Calculated properties

## orthorhombic MoO3(100) with a tetragonal MgAs4(100) overlayer
r2SCAN+rVV10 with HSE06 band edges results
valence band offset ΔEv (positive if lower in MoO3): 2.20 eV
conduction band offset ΔEc (positive if lower in MoO3): 0.40 eV

## junction between β-Ga2O3 and β-AlInxGa1−xO3 (x = 0.5) grown on β-Al1.25In0.25Ga0.5O3(001)
a dielectric-dependent hybrid + spin-orbit coupling results
remark: this method failed a lab check: barrier for holes
valence band offset ΔEv (positive if lower in β-AlIn0.5Ga0.5O3): -0.125 eV